Simulation summary

Task: estimate the r²SCAN result for rhombohedral Sr2Ti7O16 (space group R-3).
Answer: effective mass of conduction electrons within the a–b plane 12 m_e and effective electron mass in the c direction 3.9 m_e

Task: estimate the r2SCAN+rVV10 result for orthorhombic Rb2KCaBr5 (space group Immm).
Answer: electron effective mass along a 0.41 m_e, effective electron mass in the c direction 0.43 m_e and electron effective mass along the b axis 0.46 m_e

Task: estimate the r2SCAN+rVV10 result for monoclinic Na3Ho2ScTe6 (space group C2/m).
Answer: electron effective mass along the b axis 0.46 m_e, electron mass 4° off the a-axis 0.49 m_e and electron effective mass in a direction tilted 4 degrees from the perpendicular to the ab plane 0.82 m_e

Task: estimate the r2SCAN+U+rVV10 result for Hg3VSe2F6 (space group C2/m).
Answer: electron effective mass along the b axis 7.0 m_e, effective mass mn* for electrons 24° away from [101] 8.2 m_e and effective mass mn* for electrons 25° away from [10−1] 18 m_e

Q: What does r2SCAN+U give for Sr2Ni(SeO3)3 (space group P-1)?
A: The conduction-band effective mass at 7° to the b direction is 3.2 m_e and the effective mass mn* for electrons 21° away from [111] is 6.5 m_e.

Task: estimate the r2SCAN+rVV10 result for monoclinic KTlPb2Cl8 (space group P2/m).
Answer: effective mass mn* for electrons 7° away from [101] 0.58 m_e, effective mass mn* for electrons 8° away from [10−1] 1.7 m_e and electron effective mass along the b axis 39 m_e

Q: What does r²SCAN give for orthorhombic BaPtH4 (space group Immm)?
A: The electron effective mass along a is 0.23 m_e, the electron effective mass along the b axis is 0.37 m_e and the effective electron mass in the c direction is 0.67 m_e.

Task: estimate the r2SCAN+rVV10 result for monoclinic Cs4Re6S13 (space group C2/c).
Answer: electron effective mass along the b axis 2.1 m_e, electron mass 3° off the a-axis 3.5 m_e and electron effective mass in a direction tilted 3 degrees from the perpendicular to the ab plane 7.4 m_e

Q: What does r2SCAN+rVV10 give for triclinic C13H11NO5 (space group P-1)?
A: The effective mass mn* for electrons 2° away from [1−11] is 3.6 m_e, the effective mass mn* for electrons 15° away from [110] is 14 m_e and the effective mass mn* for electrons 19° away from [1−1−1] is 15 m_e.

Task: estimate the r²SCAN result for BaLa4Cu5O12 (space group P4/m).
Answer: effective mass of conduction electrons within the a–b plane 1.3 m_e and effective electron mass in the c direction 1.1 m_e

Task: estimate the r²SCAN result for orthorhombic Ag2BiAlS4 (space group Pmn21).
Answer: effective electron mass in the c direction 0.36 m_e, electron effective mass along a 0.64 m_e and electron effective mass along the b axis 1.1 m_e

Q: What does r²SCAN give for Th2N2Te (space group I4/mmm)?
A: The effective mass of conduction electrons within the a–b plane is 0.71 m_e and the effective electron mass in the c direction is 1.1 m_e.

Task: estimate the r2SCAN+rVV10 result for orthorhombic CsAgHgS2 (space group Cmme).
Answer: electron effective mass along the b axis 0.26 m_e, electron effective mass along a 0.44 m_e and effective electron mass in the c direction 0.54 m_e

Q: What does r²SCAN give for monoclinic Tl2ScF5 (space group C2/c)?
A: The electron effective mass along the b axis is 0.54 m_e, the electron effective mass at 6° from the normal to the bc plane is 0.57 m_e and the electron effective mass at 6° from the c axis is 0.78 m_e.

Q: What does r2SCAN+rVV10 give for triclinic C12H11ClN4O4 (space group P-1)?
A: The effective mass mn* for electrons 16° away from [110] is 2.0 m_e and the effective mass mn* for electrons 15° away from [1−10] is 9.2 m_e.

Q: What does r2SCAN+rVV10 give for monoclinic SrN2I2 (space group C2/m)?
A: The electron effective mass m* parallel to the reciprocal axis a* is 0.51 m_e, the electron effective mass along the b axis is 0.75 m_e and the effective electron mass in the c direction is 4.2 m_e.